Computed values

Crystal  Space group  Case  Method  Result
rhombohedral Ca4PdO6  R-3c  (0001)-plane biaxial strain: -1.2%  DFT (PBE)  calculated band gap 1.77 eV
orthorhombic ordered MoSe1.5Te0.5  Imm2  (010)-plane biaxial strain: +1.5%  r2SCAN+rVV10  conduction-band effective mass 0.65 m0
Hf2ZrCN  R3m  -0.5% biaxial strain in the (0001) plane  r2SCAN meta-GGA  D(E) averaged from about 0.2 eV below to about 0.2 eV above EF 0.677 states/eV per atom; strain energy 1.034 meV per atom; average in-plane normal stress (+ tensile, − compressive) -2.123 GPa
CdZn4Se5  I-4m2  +0.75% shear strain between [110] and [001]  DFT (PBEsol)  harmonic mean of the directional hole effective masses 0.208 m0
MoFe2Al  I4/mmm  +0.75% biaxial strain in the (001) plane  MACE-MPA-0 (machine-learned potential)  volume per atom 12.7 Å³/atom
rhombohedral PbMg3S4  R3m  at a pressure of 1.5 GPa  DFT (PBEsol)  a 4.003 Å; cell parameter along the c axis 42.04 Å; density 3.486 g/cm^3; mean nearest-neighbor separation 2.468 Å; shortest Mg–neighbor distance in the first coordination shell 2.421 Å; largest Mg–ligand distance in the first coordination shell 2.457 Å
SrLuAl4Ge4  P2/m  -  PET-MAD-S 1.6 (machine-learned potential)  E_form -0.45 eV atom⁻¹
ZrSSe  P3m1  -  MACE-MPA-0+D3(BJ) (machine-learned potential)  B0 35 GPa